ωB97M-V/SMD//B3LYP-D4 run on intermediate (IM) on the aqueous-phase pathway for In–N bond breaking by HCl in the In(OH)₂(H₂O)-NHIn(OH)₂(H₂O) cluster model of InN, 3 further explicit waters, etchant at 1 mol/L, its parts already together, a path on which the metal first binds the new group; at this point: with the bond whole and a new group other than water on the metal finished: Wiberg bond order between the central In and the leaving N = 0.40